First-principles data

Task: estimate the HSE06 ΔSCF on r2SCAN geometries result for the N-Ba pair (N_O–Ba_Hf) in monoclinic hafnia (charge -1, on the O site with 3 Hf at 2.04 to 2.14 Å, atom: N with 1 O at 1.50 Å, 3 Hf at 2.06 to 2.50 Å and 1 Ba at 2.66 Å, part of the defect) (remark: such values missed their lab check).
Answer: N 1s binding energy minus that of nitrogen substituting for oxygen in charge state -1 2.65 eV

Task: estimate the PW6B95-D3(BJ)//ωB97X-D3(BJ) result for the prereaction complex for gas-phase formation of W(OH)3Cl3 and HCl from W(OH)2Cl4 and H2O by protonolysis (singlet state) (remark: not checked against measurements).
Answer: relative enthalpy ΔH at 298 K (isolated reactants taken as zero) -46.3 kJ mol⁻¹

Q: What does DFT-PBEsol give for the band of the bend of OH bonded to Al (mixed with the motion of the slab's own bonds; the lower in wavenumber of 2 such; one mode per cell) at the reacting site before the step Al-O-H* + Hf(NMe2)4 → Al-O-Hf(NMe2)3* + HNMe2 (earlier: AlMe3 monomer binds at O-H and loses Me as CH4, then H2O replaces the grafted group's Me with OH, releasing CH4 (twice)) on α-cristobalite SiO2(101) surface with 4.9 single silanol groups per nm² (cell covering 1.6 square nanometres) (remark: not checked against measurements; less sure, as it couples to atoms that were held; rough, from few k-points)?
A: The IR band intensity per simulation cell (sum over both field directions parallel to the surface) is 240 km/mol.

Task: estimate the r2SCAN on HSE06 geometries result for a substitutional S impurity in diamond cubic silicon (charge +1, spin 1/2, about Td symmetry, nucleus: Si with 4 Si at 2.36 to 2.37 Å, 5.87 Å from the atom with the most spin, mean of 12 alike).
Answer: N↑ − N↓ in the atom's Voronoi cell 0.006 electrons

Task: estimate the r2SCAN with half a core hole result for a random O atom in amorphous InGaZnO4 cooled from the melt at 270 K/ps (defectless) (remark: such values missed their lab check; a learned potential made the glass).
Answer: mean O K-edge absorption onset over 64 sites (cross-section threshold 0.25 Mb, 1 eV broadening, calibrated to the measured ZnO peak) 531.93 eV, 64-site minimum of the O K-shell photoabsorption threshold E_th (0.25 Mb crossing, 1 eV smearing, calibrated to the experimental ZnO peak position) 530.56 eV, highest O K-edge XAS onset energy among 64 sites (at a cross section of 0.25 Mb, broadened by 1 eV, aligned to the experimental ZnO peak) 532.93 eV, 1σ(E_onset) for O K-edge absorption over 64 sites 0.53 eV, mean O K-edge absorption threshold energy over the 3 sites coordinated to 2 Ga and 1 Zn (defined at 0.25 Mb, 1 eV broadening, energy axis calibrated on the measured ZnO peak) 532.50 eV and ⟨E_onset⟩ of the O K edge (mean of 4 sites coordinated to 3 Ga, σ_abs = 0.25 Mb, broadening 1 eV, aligned to exp. ZnO peak) 532.79 eV

Task: estimate the PBEsol on HSE06 geometries result for the Zr-La pair (Zr_Al–La_Al) in corundum (aluminum oxide) (charge 0, spin 1/2, about C3 symmetry, nucleus: O with 4 Al at 1.85 to 1.99 Å, 3.47 Å from the atom with the most spin, mean of 3 alike).
Answer: ¹⁷O isotropic hyperfine coupling constant -2.21 MHz, ¹⁷O anisotropic HFCC A_aniso (A∥ = A_iso + 2A_aniso) -0.37 MHz, oxygen-17 quadrupole coupling constant (QCC) 2.10 MHz and N↑ − N↓ in the atom's Voronoi cell 0.007 electrons

Q: What does DFT (LDA) give for rock salt AlN with Si on 8.33% of the cation sites and C on 8.33% of the anion sites (stress-free, one quasi-random Al44Si4C4N44 cell) (remark: the same calculation in r2SCAN+rVV10 missed its lab check)?
A: The total energy difference with respect to the wurtzite phase is 281.8 meV per formula unit.

Task: estimate the r2SCAN+rVV10 on rescaled r2SCAN geometries result for I trapped at a vacancy of Ti in TiAl3 in I4/mmm (I next to 3 Ti and 9 Al, one Al atom moved from its own site to a site of Ti, including the vacancy's formation, I taken from I2 gas, removed Ti referred to the pure element) (remark: not checked against measurements).
Answer: solution energy without ZPE correction 4.46 eV and energy of solution corrected for zero-point vibrations using r2SCAN frequencies 4.48 eV

Task: estimate the HISS result for Tc substituting for Al in w-aluminum nitride (μ_tot(q = +2) = 2 μB, μ_tot(q = +1) = 1 μB) (remark: such values missed their lab check).
Answer: vertical PL energy, conduction band electron captured by the defect at q = +2 3.72 eV, E_opt (vertical), electron photoionization to the conduction band from charge +1 5.24 eV, vertical emission energy for radiative capture of a hole by the defect in charge state +1 1.37 eV and vertical photoionization energy for hole emission from charge state +2 2.90 eV

Task: estimate the r2SCAN with half a core hole result for an O atom (of a hydroxyl; neighbours Zn at 1.94 Å (which has 4 O), Zn at 2.14 Å (5 O), Zn at 2.16 Å (4 O); H at 0.967 Å; 0.97 Å from the defect) at interstitial H (charge +1; as a hydroxyl; nearest metals Zn at 2.5 Å, Zn at 2.6 Å, Zn at 2.6 Å, Zn at 2.9 Å and Zn at 3.0 Å) in a-InGaZnO (In:Ga:Zn = 1:1:2) (remark: such values missed their lab check; a learned potential made the glass; includes a lasting rearrangement of the glass).
Answer: ΔE_onset (O K-edge XAS, relative to the same atom without the defect) 1.92 eV and change in oxygen K-edge X-ray absorption centroid energy from that of the same atom without the defect 1.66 eV

Task: estimate the r2SCAN-D4//ωB97X-D3(BJ) result for gaseous Co(SiHCl2)(tmeda)Cl (tmeda: tetramethylethylenediamine).
Answer: quartet-to-doublet spin-state energy difference, E_doublet − E_quartet 17.7 kJ mol⁻¹

Q: What does optB88-vdW//rev-vdW-DF2 give for the reaction Mo(PhMe)2* → Mo(cyclo[C(CH2)CHCHCHCHCH])(PhMe)* + H* on Mo(110) precovered with 9.1 NH per nm² (1.75 nm² cell) (remark: the same calculation in rev-vdW-DF2 missed its lab check on clean surfaces' barriers; the layer has a lower arrangement that the search missed; the barrier may be too high, as the path starts above the reactants' lowest state; the layer rearranges into a higher form than its reference, and a lower one may exist; any barrier to entering the layer is left out)?
A: The transition-state energy relative to the gas-phase reactant is 0.17 eV.

Q: What does RPBE//r2SCAN+rVV10 give for the etch step (*Ge)2(*SiCl)GeCl → (*Ge)2GeCl2 + *Si (Cl moving from its neighbour; once the site has reacted with 1 Cl2) on bare Si0.5Ge0.5(100) surface, buckled-dimer p(2×2) phase (computational cell spanning 1.22 nm² in the surface plane) (remark: r2SCAN+rVV10 missed its lab check on barriers; one random arrangement of the alloy; other bonds change too; the product isn't quite the equation's)?
A: The reverse activation barrier is 1.72 eV.

Task: estimate the PBEsol on HSE06 geometries result for the Y-Ta pair (Y_Zr–Ta_Hf) in HZO (HfZrO4) in Pc, #7 (polar orthorhombic phase, Hf and Zr in alternate (001) planes, charge -1, spin 1/2, about C1 symmetry, nucleus: Zr with 7 O at 2.05 to 2.25 Å, 3.46 Å from the atom with the most spin) (remark: hardly checked against measurements for such a metal; the isotropic part lacks core polarization).
Answer: Zr-91 spin-dipolar hyperfine constant A_dip (A∥ = A_iso + 2A_dip) -0.66 MHz

Task: estimate the optB86b-vdW on r2SCAN geometries result for diffusion of interstitial Ru in titanium monosilicide (TiSi) in Pnma, #62 (setting with b shortest and a longest) (remark: not checked against measurements).
Answer: migration barrier E_m (∥ [010]) 1.13 eV, migration barrier in all three dimensions 1.48 eV and dissolution energy of Ru at the rate-limiting saddle point (reference: bulk ruthenium) 4.54 eV

Task: estimate the rev-vdW-DF2 result for hydrogen interstitial in the subsurface region of Cu(100) (least tightly bound of 9 adsorbed H per cell (15.4 per nm²), incorporated at its most favorable site 2.15 to 4.3 Å into the slab, with the others kept on the surface) (remark: metastable, as a structure with another adatom moved lies lower).
Answer: max. host atom displacement (combined effect of all H in the cell) 0.21 Å and E_strain of the host lattice (whole cell, due to all H atoms) 0.49 eV

Q: What does ωB97X-D3(BJ) give for the homogeneous gas reaction in which WBr5 and Al(CH3)2Cl swap ligands to yield WBr4Cl and Al(CH3)2Br?
A: The R_W–Br (reacting bond in reactant 1) is 2.39 Å, the first-reactant Mayer bond order for the W–Br bond that undergoes reaction is 1.20, the q_Hirshfeld(W) in the first reactant is 0.39 e, the d(Al–Cl) of the reacting bond in the second reactant is 2.11 Å, the MBO of the reacting Al–Cl bond in reactant 2 is 1.14 and the Hirshfeld partial charge on the Al atom of the second reactant is 0.58 e.

Q: What does HSE06 on r2SCAN geometries give for an In atom (bonded to 6 O; 3.40 Å from the defect) (the lower in coupling of 2 such) at an O vacancy holding one H (charge +1; as H on metal; the missing O was bonded to 2 In and 1 Ga; nearest metals In at 1.9 Å, In at 2.1 Å, Ga at 2.7 Å, Ga at 3.1 Å and Ga at 3.4 Å) in amorphous In-Ga-Zn oxide (In:Ga:Zn = 3:2:1) (remark: such values missed their lab check, which had only other elements; a learned potential made the glass)?
A: The ¹¹⁵In quadrupole coupling C_Q (eQV_zz/h) is -295 MHz.

Q: What does LAK on r2SCAN geometries give for β-Ga2O3 (C2/m) with Ti on 1.67% of the Ga sites (6.3×10²⁰ cm⁻³) (periodic array of neutral dopants, site beside 6 O, at the undoped r2SCAN lattice, no spin-orbit coupling) (remark: not checked against measurements; dopant states pin the Fermi level, so the carrier count is an estimate)?
A: The CBM weight on Ti is 2.5 % and the E_c(minority spin) − E_c(majority spin) is 0.009 eV.

Task: estimate the HISS result for an O vacancy near the SiO2/Si0.5Ge0.5(001) interface, with Si0.5Ge0.5 strained to Si (2.0 Å into the amorphous SiO2 from interface 1, total charge 0, reaction: Si-Si + HF → Si-F + H-Si) (remark: one path at one site in one model; an end point may not be fully relaxed; the climb out of an intermediate well exceeds this barrier; more than one step, with one saddle converged; not checked against measurements).
Answer: forward reaction barrier 1.19 eV

Q: What does PBEsol ΔSCF on r2SCAN+rVV10 geometries give for a surface Ga atom (bonded to 5 O, and to F of the adsorbate; 1.6 Å below the adsorbate-free surface's top heavy atom) beside reacted NF3 (split into NO (with O from the slab, with no bond to the surface) and 3 × F (on Ga)) on bare (010)-oriented β-Ga2O3 surface (adsorption density 0.73 nm⁻²) (remark: its lab check passed, but had no case like this; the surface is metastable, as it has a lower form; its calibration, in a metal, may not carry over; other products may be lower)?
A: The binding energy E_b of the gallium 2p3/2 level with respect to the vacuum level of the surface without adsorbates (calibrated to one measured line) is 1123.38 eV.

Q: What does harmonic transition-state theory on optB88-vdW//rev-vdW-DF2 give for decomposition of adsorbed CH3CO to adsorbed CH3 and adsorbed CO on the Rh(100) surface (remark: the same calculation in rev-vdW-DF2 missed its lab check on barriers)?
A: The log10 of the rate constant of the forward reaction in s⁻¹ at 200 °C is 2.2, the log10 of the rate constant of the forward reaction in s⁻¹ at 300 °C is 4.2, the log10 of the rate constant of the forward reaction in s⁻¹ at 400 °C is 5.6 and the log₁₀(k_−1/s⁻¹), reverse step, per site with θ = 1 for each reacting adsorbate, T = 300 °C is 0.6.

Task: estimate the transition-state theory on RPBE with r2SCAN+rVV10's prefactor result for one Al atom adsorbed on the Ag(111) slab with an applied equibiaxial tensile strain of 3% (remark: not checked against measurements; only a scale, as the barrier is under 3 kT).
Answer: Γ_hop per path in the easiest direction at 25 °C 2.2e+12 s⁻¹, Γ_hop per path in the easiest direction at 100 °C 2.3e+12 s⁻¹, Γ_hop per path in the easiest direction at 250 °C 2.5e+12 s⁻¹ and Γ_hop per path in the easiest direction at 400 °C 2.5e+12 s⁻¹

Q: What does optB88-vdW//rev-vdW-DF2 give for the surface reaction HfH(NH2)Cl2_ads → HfH(NH2)Cl_ads + Cl_ads on HfN(100), Hf/N termination (remark: this method puts whole depositions too far uphill)?
A: The ΔE_r (each adsorbed species calculated separately) is 0.68 eV.

Q: What does ωB97M-V with measured sublimation enthalpies and rev-vdW-DF2's formation energy of the solid give for the reaction Ru(dmbd)(CO)3(g) + Al(C2H5)3(g) → RuAl(s) + dmbd(g) + 3 C2H4(g) + 3 CO(g) + 3/2 H2(g) (dmbd: 2,3-dimethylbutadiene) (remark: this method missed its lab check)?
A: The enthalpy of reaction at 298 K is 2.66 eV.

Q: What does LAK ΔSCF on r2SCAN geometries give for an O atom (bonded to 3 Hf at 2.02 to 2.26 Å; 2.4 Å from the defect's centre; 4.5 Å into the monoclinic HfO2(010) from the electrode's outer plane) at an O vacancy (4.4 Å into the monoclinic HfO2(010) from the electrode's outer plane) in a stack of monoclinic HfO2(010) sandwiched between TiN(001) electrodes (remark: atoms' shifts narrowly missed their lab check; one small model of the interface; the stack has a lower, rebuilt form; the shift's zero is unsure by a few tenths of an eV)?
A: The oxygen 1s core-electron binding energy relative to its average between 3 and 5.5 Å from the metal in defect-free monoclinic HfO2(010) is -0.26 eV.

Q: What does harmonic transition-state theory on optB88-vdW//rev-vdW-DF2 give for the reaction AlH(CH3)2* → Al(CH3)2* + H* on Al-terminated Al3Ta(110) precovered with 8.6 CH3O per nm² (1.4 nm² cell) (remark: the same calculation in rev-vdW-DF2 missed its lab check on clean surfaces' barriers; the layer has a lower arrangement that the search missed; the surface itself rearranges; the layer rearranges into a higher form than its reference, and a lower one may exist; the barrier may be too low, as DFT didn't follow the whole path; any barrier to entering the layer is left out)?
A: The log10(reaction probability per collision from the gas) at 300 °C, site blocking by the layer ignored is -4.4.

Task: estimate the HSE06 on r2SCAN geometries result for a Ga atom (neighbours O at 1.83, 1.88 and 1.88 Å; H at 1.63 Å; nearest metal Ga at 3.14 Å; 1.63 Å from the defect) at an O vacancy holding two H (charge 0; as two H on metals; the missing O was bonded to 2 In and 1 Ga; nearest metals In at 1.8 Å, Ga at 2.0 Å, In at 2.9 Å, Zn at 3.1 Å and In at 3.3 Å) in amorphous In-Ga-Zn oxide (In:Ga:Zn = 3:1:1) (remark: such values missed their lab check; a learned potential made the glass; includes a lasting rearrangement of the glass).
Answer: ⁷¹Ga C_Q 8.8 MHz and asymmetry parameter of the nuclear quadrupole interaction 0.81

Task: estimate the DD-PBE0 on HSE06 geometries result for the Mg-Mg pair (Mg_In–Mg_In) in bixbyite indium(III) oxide (charge -1, spin 1/2, on the In site with 6 O at a mean 2.18 Å and the In site with 6 O at a mean 2.19 Å, about C1 symmetry, nucleus: In with 5 O at 2.11 to 2.20 Å, 2.56 Å from the atom with the most spin) (remark: this charge is never the stable one).
Answer: C_Q(¹¹⁵In) 126 MHz and N↑ − N↓ in the atom's Voronoi cell -0.003 electrons

Task: estimate the r2SCAN+rVV10 result for GaN with dual cation substitution by Zn (8.33%) and Ti (8.33%) in the layered-hexagonal (h-BN-type) phase, layers held planar (ε_xx = ε_yy = 0% referred to the wurtzite phase's (0001) plane, one SQS realization, Ga40Zn4Ti4N48).
Answer: mean net Bader charge of Ga 1.70 e, mean net Bader charge of Zn 1.12 e, mean net Bader charge of Ti 2.06 e and mean net Bader charge of N -1.68 e

Q: What does r2SCAN+rVV10 give for HfCp(NMe2)3 adsorbed on bare CoSi2(111), ending in a Si-Co-Si trilayer (adsorbed without dissociation, 0.91/nm²) (remark: not checked against measurements; partly dissociated, with a bond stretched by over 18%)?
A: The E_slab+ads − E_slab − E_ads,free is -2.66 eV.

Q: What does DFT (r2SCAN) give for a Zn atom (bonded to 4 O; 3.61 Å from the defect) at interstitial H (charge -1; as H on metal; nearest metals Ga at 1.6 Å, Zn at 1.9 Å, Zn at 3.1 Å, In at 3.2 Å and In at 3.3 Å) in a-InGaZnO (In:Ga:Zn = 2:1:3) (remark: not checked against measurements; a learned potential made the glass; usually not the lowest form at this charge; includes a lasting rearrangement of the glass; without the cell's charged background, about 0.2 eV higher per unit of positive charge; with the core hole its sign may differ)?
A: The initial-state zinc 1s core-electron binding energy minus its mean value in the film without defects is -0.15 eV and the initial-state Zn 1s core-level binding energy shift relative to the same atom in the defect-free structure is 0.02 eV.